{"compound": "Tl2NaKCl8", "space_group": "I-4", "system": "under uniaxial strain of -3% in the [100] direction, other dimensions fixed", "method": "PBEsol", "E_strained − E_unstrained [meV/atom]": 2.610, "uniaxial normal stress (compression negative) [GPa]": -0.869}
{"compound": "Al2Li3La", "space_group": "P6/mmm", "system": "under uniaxial strain of -0.5% in the [11-20] direction", "method": "HSE06", "E_strained − E_unstrained [meV/atom]": -0.612, "uniaxial normal stress (compression negative) [GPa]": 1.884}
{"compound": "HfCu2SSe2", "space_group": "C2/m", "system": "under uniaxial strain of +2.4% in the [010] direction, other dimensions fixed", "method": "BEEF-vdW", "E_strained − E_unstrained [meV/atom]": 3.659, "uniaxial normal stress (compression negative) [GPa]": 2.400}
{"compound": "In5AuSc", "space_group": "P4/mmm", "system": "under uniaxial strain of -3% in the [001] direction", "method": "PET-OMAD-S (machine-learned potential)", "E_strained − E_unstrained [meV/atom]": 1.919, "uniaxial normal stress (compression negative) [GPa]": -1.017}
{"compound": "TaMo2B2", "space_group": "P4/mbm", "system": "+1.6% biaxial strain in the (001) plane", "method": "HSE06", "remark": "doubtful", "E_strained − E_unstrained [meV/atom]": 11.77}
{"compound": "Zn5Ag", "space_group": "Cmmm", "system": "(001)-plane biaxial strain: +2.4%", "method": "PBEsol", "remark": "doubtful", "E_strained − E_unstrained [meV/atom]": 4.832}
{"compound": "NbSr2N3", "space_group": "C2/c", "system": "(001) biaxial strain, ε∥ = +2%, ε⊥ = 0", "method": "PBEsol", "E_strained − E_unstrained [meV/atom]": 7.243, "half-trace of the in-plane stress tensor (compression negative) [GPa]": 3.343}
{"compound": "Zn2LaBiO6", "space_group": "R-3", "system": "+3.6% shear strain between [11-20] and [1-100]", "method": "r2SCAN", "E_strained − E_unstrained [meV/atom]": 3.353, "tangential stress [GPa]": 2.076}
{"compound": "β-HgS", "space_group": "F-43m", "system": "-3.6% uniaxial strain along [111]", "method": "r2SCAN", "E_strained − E_unstrained [meV/atom]": 6.307, "uniaxial normal stress (compression negative) [GPa]": -2.071}
{"compound": "HfO3", "space_group": "Cmcm", "system": "(010)-plane biaxial strain: +1%", "method": "MACE-MPA-0+D3(BJ) (machine-learned potential)", "E_strained − E_unstrained [meV/atom]": 1.835, "half-trace of the in-plane stress tensor (compression negative) [GPa]": 2.301}
{"compound": "GeSb4S7", "space_group": "P-3m1", "system": "(0001)-plane biaxial strain: +0.75%", "method": "rev-vdW-DF2", "E_strained − E_unstrained [meV/atom]": 0.802, "half-trace of the in-plane stress tensor (compression negative) [GPa]": 0.784}
{"compound": "Tb2O3", "space_group": "P-3m1", "system": "+1% biaxial strain in the (0001) plane", "method": "SevenNet-0 (machine-learned potential)", "E_strained − E_unstrained [meV/atom]": 2.213, "half-trace of the in-plane stress tensor (compression negative) [GPa]": 2.495}
{"compound": "Zr3GeO8", "space_group": "I-42m", "system": "strained +1.2% in shear between [001] and [110]", "method": "r2SCAN", "E_strained − E_unstrained [meV/atom]": 0.152, "tangential stress [GPa]": 0.362}
{"compound": "C49 HfGe2", "system": "under uniaxial strain of +3% in the [100] direction, other dimensions fixed", "method": "PET-OMAD-S (machine-learned potential)", "E_strained − E_unstrained [meV/atom]": 8.820, "uniaxial normal stress (compression negative) [GPa]": 5.247}
{"compound": "GaIn4As2Sb3", "space_group": "I-4m2", "system": "+3% uniaxial strain along [100], other dimensions held", "method": "vdW-DF2", "E_strained − E_unstrained [meV/atom]": 4.995, "uniaxial normal stress (compression negative) [GPa]": 1.541}
{"compound": "Ga2Se2Te", "space_group": "I4_1md", "system": "(100)-plane biaxial strain: +1%", "method": "MACE-MPA-0 (machine-learned potential)", "E_strained − E_unstrained [meV/atom]": 0.998, "half-trace of the in-plane stress tensor (compression negative) [GPa]": 0.526}
{"compound": "LaNiO3", "space_group": "R-3c", "system": "-1.2% uniaxial strain along [1-100]", "method": "PBEsol", "remark": "doubtful: the cells may differ in a second way, such as a distortion that only some of them made, so their differences needn't come from the stated change", "E_strained − E_unstrained [meV/atom]": -0.260, "uniaxial normal stress (compression negative) [GPa]": -0.076}
{"compound": "InAl5P2As4", "space_group": "P3m1", "system": "under uniaxial strain of +2% in the [1-100] direction, other dimensions fixed", "method": "GFN1-xTB (tight binding)", "E_strained − E_unstrained [meV/atom]": 2.758, "uniaxial normal stress (compression negative) [GPa]": 1.956}
{"compound": "orthorhombic NbKO3", "system": "strained +3% in shear between [001] and [100]", "method": "r2SCAN", "E_strained − E_unstrained [meV/atom]": 2.978, "tangential stress [GPa]": 2.577}
{"compound": "Al3GaAs2P2", "space_group": "Pm", "system": "under uniaxial strain of -1.5% in the [010] direction", "method": "GFN1-xTB (tight binding)", "E_strained − E_unstrained [meV/atom]": 1.445, "uniaxial normal stress (compression negative) [GPa]": -1.445}
{"compound": "Ga2Zn3Se6", "space_group": "R3", "system": "(10-10)-plane biaxial strain: -2%", "method": "PET-MAD-S 1.6 (machine-learned potential)", "E_strained − E_unstrained [meV/atom]": 5.784, "half-trace of the in-plane stress tensor (compression negative) [GPa]": -1.937}
{"compound": "TiBaS4", "space_group": "C2/c", "system": "(100) biaxial strain, ε∥ = +2%, ε⊥ = 0", "method": "PBEsol", "E_strained − E_unstrained [meV/atom]": 5.646, "half-trace of the in-plane stress tensor (compression negative) [GPa]": 1.723}
{"compound": "Cd3Hg2Te5", "space_group": "R3m", "system": "(11-20)-plane biaxial strain: -1%", "method": "Stillinger-Weber (force field)", "E_strained − E_unstrained [meV/atom]": 1.528, "half-trace of the in-plane stress tensor (compression negative) [GPa]": -0.729}
{"compound": "CuC2N3", "space_group": "Cmcm", "system": "under uniaxial strain of +2% in the [001] direction", "method": "r²SCAN+D3(BJ)", "E_strained − E_unstrained [meV/atom]": 1.026, "uniaxial normal stress (compression negative) [GPa]": 1.650}
{"compound": "Zn2BaSi2O7", "space_group": "Cmcm", "system": "strained +3% in shear between [100] and [001]", "method": "rigid-ion Morse (force field)", "remark": "doubtful: it relaxed to a cell whose proportions differ from the given one's by over 8%", "E_strained − E_unstrained [meV/atom]": 2.154, "tangential stress [GPa]": 1.702}
{"compound": "SnAl2SrBa2O9", "space_group": "P-3m1", "system": "(0001)-plane biaxial strain: +1.5%", "method": "PBEsol", "E_strained − E_unstrained [meV/atom]": 4.564, "half-trace of the in-plane stress tensor (compression negative) [GPa]": 4.253}
{"compound": "Ti2SrBaO6", "space_group": "P4mm", "system": "(001)-plane biaxial strain: +1.6%", "method": "PET-MAD-S 1.6 (machine-learned potential)", "E_strained − E_unstrained [meV/atom]": 6.142, "half-trace of the in-plane stress tensor (compression negative) [GPa]": 4.825}
{"compound": "AgC2N3", "space_group": "Pnma", "system": "(100) biaxial strain, ε∥ = +2.4%, ε⊥ = 0", "method": "PBEsol", "E_strained − E_unstrained [meV/atom]": 0.229, "half-trace of the in-plane stress tensor (compression negative) [GPa]": 0.343}
{"compound": "CaLa2Ag6", "space_group": "P6/mmm", "system": "-2.4% uniaxial strain along [11-20]", "method": "PET-OMat-S (machine-learned potential)", "E_strained − E_unstrained [meV/atom]": 1.965, "uniaxial normal stress (compression negative) [GPa]": -0.999}
{"compound": "SnGeSSe", "space_group": "P2_1/m", "system": "(001)-plane biaxial strain: -1%", "method": "rev-vdW-DF2", "E_strained − E_unstrained [meV/atom]": 1.606, "half-trace of the in-plane stress tensor (compression negative) [GPa]": -0.961}
{"compound": "Zn7S5SeTe", "space_group": "R3m", "system": "under uniaxial strain of +1.5% in the [0001] direction", "method": "PBEsol", "E_strained − E_unstrained [meV/atom]": 1.563, "uniaxial normal stress (compression negative) [GPa]": 1.698}
{"compound": "TiWS2Se2", "space_group": "P-6m2", "system": "(0001)-plane biaxial strain: +2.4%", "method": "rev-vdW-DF2", "E_strained − E_unstrained [meV/atom]": 13.98, "half-trace of the in-plane stress tensor (compression negative) [GPa]": 4.607}